Simulation summary

DFT-HSE06 run on monoclinic CaGeSiO5 in C2/c finished: cell volume per atom = 10.8 Å3/atom